DFT results

When BaCe₄O₆ in Cmcm is calculated with r²SCAN, the maximum local moment m_max is 0.85 Bohr magnetons, the J_s is 0.00 T, the abs(P(E_F)) is 0.00 % and the magnetic energy difference ΔE = E_other − E_FM (lowest-energy other order) is -15 meV per magnetic atom.

We ran r²SCAN on the (021) surface of GeSiB5 in C2 (remark: may be polar) and found that its E_surf is 2.46 J m-2.

When Ag₂Al₂O₅ in C2/m is calculated with r²SCAN, the ΔE_f is -1.83 eV per atom.

We ran r²SCAN on Ru₇IrB₁₆ in Imm2 and found that its cell volume per atom is 9.0 Å³ per atom.

When ordered Cs₀.₅Rb₀.₅F in Pnma is calculated with HSE, the calculated band gap E_g is 7.25 eV.

We ran r²SCAN on NiPtBe₂ in P4/mmm and found that its calculated band gap E_g is 0.00 eV.

We ran r²SCAN on KLiTiSiO5 in P4/nmm and found that its elastic shear modulus is 57 GPa and its elastic modulus (E) is 144 GPa.

We ran r2SCAN+rVV10 on ordered CsI₀.₁Cl₀.₉ in P4/mmm and found that its volumetric mass density is 4.18 g/cm³, its decomposition energy (negative if stable) is 9 meV per atom and its cohesive energy is 3.33 eV per atom.

We ran r²SCAN on NbIr₃Au₂ in P3̄m1 and found that its bulk elastic modulus is 242 GPa.

We ran r²SCAN on LiMg₂Al₂PTe₄ in P2₁ and found that its volumetric mass density is 3.72 g/cm³ and its cohesive energy is 3.33 eV per atom.

When the (01-1) surface of PdRuIr2Te8 in P-1 is calculated with r2SCAN+rVV10, the E_surf is 0.83 J m-2.

We ran r2SCANh on MgBe7Ge8N16 in P1 and found that its cell volume per atom is 9.4 Å³ per atom.

We ran HSE on ZnNiP₂S₆ in Cc and found that its calculated minimum direct band gap is 2.78 eV.

We ran r2SCAN+rVV10 on VSb₂I₂ in R3̄m and found that its ΔE_f is -0.47 eV per atom.

We ran r²SCAN on Sr6Bi2Se3 in C2/m and found that its bulk elastic modulus is 28 GPa.

We ran r2SCAN+rVV10 on Cs₂ZnSnSe₄ in P2/c and found that its Wulff-averaged surface energy is 0.23 J m-2, its relative area of the most exposed facet family in the Wulff construction is 42 %, its flatness of the Wulff construction is 1.14, its elongation of the Wulff shape is 2.85, its sphericity of the Wulff shape is 0.80 and its nanoparticle formation energy (size 5 nm) is -0.955 eV per atom.